Calculated properties

[r2SCAN] ZnAl4O7 (space group C2/c, no. 15), (110) slab, terminated by O over Al, from the bulk band edges: ionization energy = 7.21 eV
[HSE06] SrCuV2O7 (space group Pnma, no. 62), (101) slab, terminated by 2 O over Cu (out of CuV), V (out of CuV), 2 O and 2 O, from the bulk band edges: ionization energy = 8.96 eV
[r2SCAN] BaSb2Xe5F22 (space group Fmmm), (010) surface, ending in F over 4 F, from the bulk band edges: ionization energy = 9.71 eV
[HSE06] Sr4SnO6 (space group R-3c, no. 167), (11-20) slab, terminated by 2 Sr over 2 O, from the bulk band edges: ionization energy = 5.00 eV